Calculated properties

At the transition-state theory on r2SCAN+rVV10 level, the reaction MoF6 → MoF4* + F* + F* at a full inhibitor layer of acetic acid (bound by AcOH → C2H3O* + O* + ½ H2; 3.9 per nm²), less one molecule per cell, on Mo (110), bare (supercell area 1.54 nm², p_gas = 10 Pa) (remark: not checked against measurements; from a constrained structure, not a true saddle; other bonds change too; with estimated vibrations) shows a log10 of the reverse rate constant in s⁻¹ at 400 °C of 11.6 and a log10 of the reactive uptake coefficient at 400 °C of 0.0.
At the r2SCAN+rVV10 level, the reaction Ru(EtCp)2 → Ru(EtCp)* + EtCp* (Ru(EtCp)2 = bis(ethylcyclopentadienyl)ruthenium) on bare Rh(111) (0.99 nm² cell) (remark: this method missed its lab check on barriers; a higher saddle may lie on the way; crowded by its periodic images; r2SCAN+rVV10's magnetism here may be an artefact; the adsorbed molecule has a nearly broken bond) shows a barrier height measured from the adsorbed state of 0.13 eV.
According to HSE06-D3(BJ)//r2SCAN+rVV10, the reaction O-H* + HfCl4 → O-HfCl3* + HCl at a full inhibitor layer of trimethoxy(propyl)silane (bound by Si(nPr)(OMe)3 + H* → SiC5H13O2* + CH4O; 2.0 per nm²), less one molecule per cell, on amorphous WO3 surface bearing 4.1 OH groups per square nanometer, a model of the native oxide on W metal (A = 1.46 nm² per cell) (remark: not checked against measurements; an unconfirmed saddle; one patch of a glass that a learned potential made) has a transition-state energy relative to the separated reactants of -0.26 eV, a barrier height measured from the adsorbed state of 1.35 eV and a ΔE_TS, inhibited minus uninhibited surface, each at its best site of 0.60 eV.
According to transition-state theory on r2SCAN+rVV10, the reaction Hf(NMe2)4 → HfC8H24N4(H)* (in which the surface's O-H bond parts, with what it took from the surface in brackets; Hf(NMe2)4 = tetrakis(dimethylamido)hafnium) at a full inhibitor layer of isopropanol (bound by iPrOH + OH* → C3H7O* + H2O; 5.0 per nm²) on amorphous HfO2 surface bearing 6.7 OH groups per nm² (supercell area 1.19 nm², p_gas = 10 Pa) (remark: not checked against measurements; a product has no bond to the surface, and might desorb; one patch of a glass that a learned potential made; with estimated vibrations) has a log10 of the reverse rate constant in s⁻¹ at 250 °C of 9.4.
According to transition-state theory on rev-vdW-DF2//r2SCAN+rVV10, the reaction MoO2(acac)2 → C10H13MoO6* + H* (by C-H scission, on the surface's metal atoms; MoO2(acac)2 = bis(acetylacetonato)dioxomolybdenum) at a full inhibitor layer of aniline (bound by aniline → C6H6N* + ½ H2; 4.5 per nm²) on bare TiN(100) slab (supercell area 1.78 nm², p_gas = 10 Pa) (remark: not checked against measurements; from a constrained structure, not a true saddle; its electronic state is in doubt; the final products' energy is unknown; with estimated vibrations) has a log10 of net reaction events per site per second at 150 °C, disregarding competing reactions of -41.5, a log10 of net reaction events per site per second at 250 °C, disregarding competing reactions of -34.7 and a log10 of net reaction events per site per second at 350 °C, disregarding competing reactions of -30.0.
At the optB88-vdW//r2SCAN+rVV10 level, the reaction Ru(chd)(CO)3 → Ru(chd)(CO)2* + CO* (Ru(chd)(CO)3 = tricarbonyl(1,3-cyclohexadiene)ruthenium) on Co (0001), bare (A = 0.84 nm² per cell) (remark: r2SCAN+rVV10 missed its lab check on barriers; a lower path may exist; a structure isn't fully relaxed) shows a barrier height measured from the adsorbed state of 0.08 eV and a transition-state energy relative to the separated reactants of -2.34 eV.
At the r2SCAN+rVV10 level, H2O adsorbed on a full inhibitor layer of butanoic acid (bound by nPrCOOH → C4H7O2* + ½ H2; 6.3 per nm²) on Ru (0001), bare (A = 1.57 nm² per cell) (remark: includes a rearrangement of the surface) shows a change in surface dipole moment per simulation cell upon adsorption (positive when its positive end faces outward) of 0.12 e Å, a work-function shift on adsorption of -0.14 eV, a ZPE correction to E_ads of 0.13 eV and a ΔS_ads^harm at 250 °C, 1 bar of -168 J/(mol K).
At the rev-vdW-DF2//r2SCAN+rVV10 level, the reaction MoCl5 → MoCl4* + Cl* at a full inhibitor layer of octylphosphonic acid (bound by OctPO3H2 → PC8H18O3* + ½ H2; 5.4 per nm²), less one molecule per cell, on bare W(110) (1.48 nm² cell) (remark: not checked against measurements; includes a rearrangement of the surface; other bonds change too; the inhibitors move aside, over an unknown barrier; the reference layer relaxed to a lower form) shows a reaction energy from the separated reactants to the adsorbed products of -3.01 eV.
According to transition-state theory on rev-vdW-DF2//r2SCAN+rVV10, the reaction Hf(MeCp)2Me(OMe) → C14H19HfO* + H* (by C-H scission; Hf(MeCp)2Me(OMe) = methoxo(methyl)bis(methylcyclopentadienyl)hafnium) on bare NiAl(110) slab (supercell area 0.92 nm², p_gas = 10 Pa) (remark: this method missed its lab check on sticking probabilities; assumes that the H is carried off) has a log10 of net reaction events per site per second at 150 °C, disregarding competing reactions of -2.5, a log10 of net reaction events per site per second at 250 °C, disregarding competing reactions of -2.7, a log10 of net reaction events per site per second at 350 °C, disregarding competing reactions of -2.8 and a log10 of net reaction events per site per second at 450 °C, disregarding competing reactions of -2.8.
According to optB88-vdW//r2SCAN+rVV10, the reaction Ru(C6H6)(chd) → C12H13Ru* + H* (by C-H scission; Ru(C6H6)(chd) = (benzene)(1,3-cyclohexadiene)ruthenium) at a full inhibitor layer of butanethiol (bound by BuSH → C4H9S* + ½ H2; 6.1 per nm²) on Cu (111), bare (A = 1.48 nm² per cell) (remark: not checked against measurements; a surface atom is drawn up, over an unknown barrier; from a constrained structure, not a true saddle) has a transition-state energy relative to the separated reactants of 3.88 eV, a barrier height measured from the adsorbed state of 4.42 eV and a ΔE_TS, inhibited minus uninhibited surface, each at its best site of 3.65 eV.
According to HSE06-D3(BJ)//r2SCAN+rVV10, the reaction O-H* + Hf(NEtMe)4 → O-Hf(NEtMe)3* + HNEtMe (Hf(NEtMe)4 = tetrakis(ethylmethylamido)hafnium) on (0001)-oriented wurtzite ZnO with a hydroxyl-terminated surface carrying 5.6 bridged OH groups/nm² (A = 1.08 nm² per cell) (remark: r2SCAN+rVV10 missed its lab check on barriers; crowded by its periodic images; other bonds change too; the polar slab has an unscreened field) has a transition-state energy relative to the separated reactants of -2.72 eV.
At the r2SCAN+rVV10 level, the reaction N-H* + MoCl5 → N-MoCl4* + HCl at a full inhibitor layer of butanethiol (bound by BuSH + NH2* → C4H9S* + NH3; 3.4 per nm²), less one molecule per cell, on Si(100)-2×1 fully covered by H–Si–Si–NH2 dimers with the same orientation along the row (A = 1.18 nm² per cell) (remark: not checked against measurements; from a constrained structure, not a true saddle; the products lie above the transition state) shows a transition-state energy relative to the separated reactants of -0.31 eV and a ΔE_TS, inhibited minus uninhibited surface, each at its best site of 0.92 eV.
According to transition-state theory on HSE06-D3(BJ)//r2SCAN+rVV10, the reaction MoO2Cl2 → MoOCl2(H)* + O* (in which the surface's Si-Ge bond parts, with what it took from the surface in brackets, with further changes of bonds) on Si0.5Ge0.5(100) with Si-OH and Ge-H on every dimer, zigzagging between the two sides of the row (supercell area 1.22 nm², p_gas = 10 Pa) (remark: r2SCAN+rVV10 missed its lab check on sticking probabilities; a lower, reacted state exists; one random arrangement of the alloy; other bonds change too; the product can fall back, so it assumes a further step that takes 1 s; with estimated vibrations) has a log10 of net reaction events per site per second at 150 °C, disregarding competing reactions of -2.4, a log10 of net reaction events per site per second at 250 °C, disregarding competing reactions of -2.3, a log10 of net reaction events per site per second at 350 °C, disregarding competing reactions of -2.1 and a log10 of net reaction events per site per second at 450 °C, disregarding competing reactions of -2.0.
According to transition-state theory on HSE06-D3(BJ)//r2SCAN+rVV10, the reaction O-H* + Mo(PhEt)2 → O-Mo(PhEt)(PhEt·H)* (Mo(PhEt)2 = bis(ethylbenzene)molybdenum) on dried amorphous SiO2, with strained, exposed Si and 1.4 free OH per nm² (1.45 nm² cell, gas at 10 Pa) (remark: r2SCAN+rVV10 missed its lab check on sticking probabilities; a lower path may exist; one patch of a glass that a learned potential made; the slab has a lower form; with estimated vibrations) has a log10 of the rate constant from the adsorbed state in s⁻¹ at 250 °C of -2.2.
At the rev-vdW-DF2//r2SCAN+rVV10 level, the reaction Ru(EtCp)2 → C14H17Ru* + H* (by C-H scission, on the surface's metal atoms; Ru(EtCp)2 = bis(ethylcyclopentadienyl)ruthenium) on bare tetragonal W2N(001), β-Mo2N-type (A = 1.46 nm² per cell) (remark: not checked against measurements; its electronic state is in doubt; the slab has a lower form) shows an energy of the adsorbed products relative to the separated reactants, with surface annealing of -4.03 eV.
At the transition-state theory on optB88-vdW//r2SCAN+rVV10 level, bis(cyclopentadienyl)ruthenium adsorbed on amorphous Si3N4 with 4.3 F and 4.3 NH per nm² (1.16 nm² cell, gas at 10 Pa) (remark: not checked against measurements; one patch of a glass that a learned potential made; the slab has a lower form) shows a log₁₀ of the equilibrium fractional surface coverage of the undissociated molecule at 250 °C, reactions excluded of -5.9.
According to transition-state theory on rev-vdW-DF2//r2SCAN+rVV10, the reaction [C4H9S]* + Ru(tmm)(CO)3 → [C4H9S]Ru(tmm)(CO)2* + CO (Ru(tmm)(CO)3 = tricarbonyl(trimethylenemethane)ruthenium) at a full inhibitor layer of butanethiol (bound by BuSH → C4H9S* + H*; 2.5 per nm²) on bare TiC(100) (1.21 nm² cell, gas at 10 Pa) (remark: not checked against measurements; a spectator ligand has slipped on or left its metal; from a constrained structure, not a true saddle; with estimated vibrations) has a log10 of net reaction events per site per second at 150 °C, disregarding competing reactions of -20.3, a log10 of net reaction events per site per second at 250 °C, disregarding competing reactions of -17.0 and a log10 of net reaction events per site per second at 350 °C, disregarding competing reactions of -14.7.
At the r2SCAN+rVV10 level, the reaction O-H* + HfCp(OMe)3 → O-Hf(OMe)3* + CpH (HfCp(OMe)3 = (cyclopentadienyl)trimethoxohafnium) on disordered RuO2 on Ru(0001) with an OH density of 3.8 nm⁻² (ruthenium native-oxide model) (A = 1.57 nm² per cell) (remark: not checked against measurements; one patch of a glass that a learned potential made) shows a reaction energy from the separated reactants to the adsorbed products of -1.18 eV and an E(separated products) − E(separated reactants), with the surface annealed of -0.51 eV.
According to r2SCAN+rVV10, the reaction MoO2Cl2 → MoO2Cl* + Cl* at a full inhibitor layer of (dimethylamino)trimethylsilane (bound by SiMe3(NMe2) → SiC5H14N* + H*; 2.7 per nm²) on CoSi2(111) terminating in a Si-Co-Si sandwich layer, without adsorbates (A = 1.10 nm² per cell) (remark: not checked against measurements; the inhibitors move aside, over an unknown barrier; the top may be a constrained point on the way into the layer) has a transition-state energy relative to the separated reactants of -0.13 eV and a ΔE_TS, inhibited minus uninhibited surface, each at its best site of 3.16 eV.
At the transition-state theory on optB88-vdW//r2SCAN+rVV10 level, the reaction Ru(cymene)(chd·H)* + H2 → RuH(cymene)* + chd·H2 on AlN(0001), with NH2 on three in four of the top Al atoms and NH3 on the rest, carrying the product of N-H* + Ru(cymene)(chd) → N-Ru(cymene)(chd·H)* (supercell area 1.00 nm², p_gas = 10 Pa) (remark: not checked against measurements; a higher saddle may lie on the way; a lower path may exist; the polar slab has an unscreened field; the precursor's own reaction is doubtful; with estimated vibrations) shows a log10 of net reaction events per site per second at 150 °C, disregarding competing reactions of -8.6, a log10 of net reaction events per site per second at 250 °C, disregarding competing reactions of -6.0, a log10 of net reaction events per site per second at 350 °C, disregarding competing reactions of -4.2 and a log10 of net reaction events per site per second at 450 °C, disregarding competing reactions of -2.9.
At the ωB97M-V//r2SCAN+rVV10 level, the reaction [C2H3O2]* + HfCl4 → Cl* + [C2H3O2]HfCl3* at a full inhibitor layer of acetic acid (bound by AcOH + OH* → C2H3O2* + H2O; 4.5 per nm²), less one molecule per cell, on hydroxylated monoclinic ZrO2(-111) with 4.5 bridging OH nm⁻² (A = 1.33 nm² per cell) (remark: not checked against measurements; a higher saddle may lie on the way; an unconfirmed saddle) shows a transition-state energy relative to the separated reactants of -2.37 eV and a barrier height measured from the adsorbed state of 0.23 eV.
At the transition-state theory on HSE06-D3(BJ)//r2SCAN+rVV10 level, the reaction Hf(NEtMe)4 → Hf(NEtMe)3* + NEtMe* (Hf(NEtMe)4 = tetrakis(ethylmethylamido)hafnium) on fluorine-functionalized amorphous Al2O3 at a coverage of 7.2 F/nm² (supercell area 2.22 nm², p_gas = 10 Pa) (remark: r2SCAN+rVV10 missed its lab check on sticking probabilities; one patch of a glass that a learned potential made; the slab has a lower form) shows a log10 of the reverse rate constant in s⁻¹ at 250 °C of -8.0 and a log10 of the reactive uptake coefficient at 250 °C of 0.0.
According to HSE06-D3(BJ)//r2SCAN+rVV10, the reaction C4H12NOSi* + H2O → C4H13NOSi + OH* at a full inhibitor layer of bis(dimethylamino)dimethylsilane (bound by SiMe2(NMe2)2 + H* → SiC4H12N* + C2H7N; 2.0 per nm²) on amorphous MoO3 with 4.1 OH/nm² (model of the native oxide on Mo) (A = 1.46 nm² per cell) (remark: r2SCAN+rVV10 missed its lab check on layers' densities and losses; one patch of a glass that a learned potential made) has a ΔE_rxn (separated reactants → separated products) of 0.97 eV.
According to transition-state theory on rev-vdW-DF2//r2SCAN+rVV10 (no better than guessing on published processes), the initial uptake of Mo(CO)6 with no inhibitor on bare Mo(110) versus α-cristobalite SiO2(101) with 4.9 NH2 per nm² (precursor partial pressure 10 Pa) (remark: this method missed its lab check on sticking probabilities; first steps on ideal surfaces, not a film's selectivity; the slab has a lower form; this approach missed its lab check on selectivity; uptake on Mo(110) may be too high) has a log10 of the uptake rate on Mo(110) over that on aminated cristobalite (150 °C) of 13.5, a log10 of the uptake rate on Mo(110) over that on aminated cristobalite (250 °C) of 11.7 and a log10 of the uptake rate on Mo(110) over that on aminated cristobalite (350 °C) of 10.4.